At the r2SCAN level, Ca2AlF8 [C2/m, monoclinic] shows an energy separation between the spin-up and spin-down valence-band maxima of 0.05 eV.